| Compound | System | Functional | Remark | Energy change on going from the flat-lying to the heaped or upright form [eV] |
|---|---|---|---|---|
| a 3-atom Al cluster on monolayer MoSe2 | unreacted with the surface | PBEsol | the same calculation in r2SCAN+rVV10 missed its lab check; the program warned about an electronic state | 0.15 |
| Sn6/Rh(111) | before reaction with the surface | RPBE | the same calculation in r2SCAN+rVV10 missed its lab check; a larger cell may hold a lower, longer shape; the program warned about an electronic state | 1.58 |